N12 predicts that Ga4Ir3Pt (P4/mmm) has a density of states within about 0.4 eV of the Fermi energy of 0.265 states/eV per atom.
PBEsol predicts that the (100) BiCaClS2 surface (C2/m) (13.2 Å thick) has a calculated Eg of 1.3 eV.
BEEF-vdW predicts that the (100) FeMoNiPt surface (I-4m2) (7.2 Å thick) (remark: doubtful) has a calculated Eg of 0.0 eV.
r2SCAN gives neutral nitrogen in an interstitial position in AgBaGa6 (P4/mmm) (simulation box of 32 atoms) (remark: doubtful: the average over energy may be far from the value at the Fermi level itself, and can even change the other way) a density of states within about 0.4 eV of the Fermi energy of 0.257 states/eV per atom.
r²SCAN+D3(BJ)-ATM gives Ba substituting for Sr in Sr2Au3Zn4Sn (P-4m2) (12.5% Ba) a density of states within about 0.4 eV of the Fermi energy of 0.421 states/eV per atom.
PET-MAD-S 1.6 (machine-learned potential) gives BaGa2Pd2Y (P-3m1) a lowest zone-center optical phonon frequency (negative if imaginary) of 55.32 cm-1.
HSE06 predicts that Mg2InSbN4 (Pmn21) has a calculated widest band gap in the vicinity of the Fermi level of 2.289 eV and a calculated gap between the highest occupied and lowest unoccupied levels of 2.289 eV.
PBEsol predicts that Cu substituting for Cd in CdSnGe2O7 (Imma) (1 in 4) has a cell spin magnetic moment of 1 μ_B and a highest spin moment of any atom of 0.596 μ_B.
rVV10 gives a bromine atom occupying a sulfur lattice site (site 3 of 3) in HfS3TeZr (P-3m1) (1 of 18 replaced) a density of states within about 0.4 eV of the Fermi energy of 0.316 states/eV per atom.
r2SCAN gives the (100) B3C2Gd2 surface (Cmmm) (8.5 Å thick) a surface formation energy of 1.7 J m-2.
r2SCAN gives a two-dimensional structure of NiPdTaTe3 (P21/m) (1-layer-thick film) a density of states within about 0.2 eV of the Fermi energy of 0.308 states/eV per atom.
PET-MAD-S 1.6 (machine-learned potential) predicts that the (100) Cl4CsH2Rb surface (I422) (3.6 Å thick) has a surface formation energy of 0.2 J m-2.
PBEsol gives a gallium atom occupying an indium lattice site in Ba4In2Zn (I4/mmm) (1 of 8 replaced) an energy of substitution of 0.2 eV.
PBEsol gives the (110) F3InTl surface (C2/m) (12.5 Å thick) a surface formation energy of 0.2 J m-2.
r²SCAN+rVV10 predicts that a rhenium atom occupying a silicon lattice site (site 1 of 2) in 4H-carborundum (P63mc) (1 of 16 replaced) has an energy of substitution of 5.1 eV.
r2SCAN gives an indium atom occupying a zinc lattice site (6-fold site) in NTi3Zn3 (Fd-3m) (1 of 12 replaced) an energy of substitution of 0.6 eV.